Crystal & Case & Theory & Remark & Quadrupole coupling C_Q of ¹⁷O [MHz] & Field-gradient asymmetry η \\
\hline
amorphous InGaZnO$_{4}$ with a low mass density of 5.24 g cm⁻³ & O atom (bonded to 1 In, 1 Ga and 1 Zn; 3.38 Å from the defect) at an O vacancy (charge 0; the missing O was bonded to 2 In and 2 Zn; nearest metals In at 1.5 Å, Zn at 2.3 Å, In at 2.3 Å, Zn at 3.3 Å and Ga at 3.4 Å) & r2SCAN & such values missed their lab check; a learned potential made the glass & 6.05 & 0.09 \\